r²SCAN+rVV10 gives NH₄GaF₄ (I4/mcm, tetragonal) a Ga 4p electron count per atom (filled states) of 0.6, a normalized first moment of the occupied Ga 4p projected density of states about the VBM of -2.94 eV, a F 2p electron count per atom (filled states) of 5.7 and a normalized first moment of the occupied F 2p projected density of states about the VBM of -1.30 eV. r2SCAN gives melilite-type Ba₂ZnGe₂OS₆ a Ge 4p electron count per atom (filled states) of 1.6, a normalized first moment of the occupied Ge 4p projected density of states about the VBM of -4.65 eV, an O 2p electron count per atom (filled states) of 5.0, a normalized first moment of the occupied O 2p projected density of states about the VBM of -3.56 eV, a S 3p electron count per atom (filled states) of 4.9 and a normalized first moment of the occupied S 3p projected density of states about the VBM of -1.46 eV. r²SCAN+rVV10 predicts that rubidium radium oxide (Rb₂Ra₂O₃) (C2/m, monoclinic) has a Rb 4p electron count per atom (filled states) of 6.0, a normalized first moment of the occupied Rb 4p projected density of states about the VBM of -11.12 eV, an O 2p electron count per atom (filled states) of 5.4 and a normalized first moment of the occupied O 2p projected density of states about the VBM of -0.97 eV. r²SCAN+U predicts that Ni₆OF₁₁ (P1, triclinic) has a Ni 3d electron count per atom (filled states) of 8.1, a normalized first moment of the occupied Ni 3d projected density of states about the VBM of -2.10 eV, an O 2p electron count per atom (filled states) of 4.8, a normalized first moment of the occupied O 2p projected density of states about the VBM of -2.80 eV, a F 2p electron count per atom (filled states) of 5.7 and a normalized first moment of the occupied F 2p projected density of states about the VBM of -3.60 eV. r²SCAN+rVV10 gives C24H32N6O2S4 (P-1) a C 2p electron count per atom (filled states) of 2.8, a normalized first moment of the occupied C 2p projected density of states about the VBM of -5.24 eV, a H 1s electron count per atom (filled states) of 0.7, a normalized first moment of the occupied H 1s projected density of states about the VBM of -5.89 eV, an O 2p electron count per atom (filled states) of 4.7 and a normalized first moment of the occupied O 2p projected density of states about the VBM of -3.53 eV. r²SCAN+rVV10 predicts that rubidium silver ruthenium chloride (RbAgRuCl₆) (C2, monoclinic) has a Cl 3p electron count per atom (filled states) of 5.4 and a normalized first moment of the occupied Cl 3p projected density of states about the VBM of -2.98 eV. r2SCAN predicts that Hf₄AuSiC₂ (P6̄m2, hexagonal) has a C 2p electron count per atom (filled states) of 3.3 and a C 2p-band center vs. EF (occupied states) of -3.53 eV. r²SCAN+rVV10 gives Na₂Pb(OH)₆ (R3̄, rhombohedral) a Pb 6s electron count per atom (filled states) of 1.0, a normalized first moment of the occupied Pb 6s projected density of states about the VBM of -6.83 eV, a Pb 6p electron count per atom (filled states) of 1.0, a normalized first moment of the occupied Pb 6p projected density of states about the VBM of -3.25 eV, an O 2p electron count per atom (filled states) of 5.0 and a normalized first moment of the occupied O 2p projected density of states about the VBM of -1.97 eV.